DFT results

Formula & Case & Method & Remark & E_sub (Mo replacing Si, solid Mo and Si as references) [eV] \\
\hline
TiSi(210) slab with one Mo atom substituted at the Si site 5.0 Å below its Si/Ti-terminated surface & setting with a > c > b & rev-vdW-DF2 & this method missed its lab check on pure metals & 2.78 \\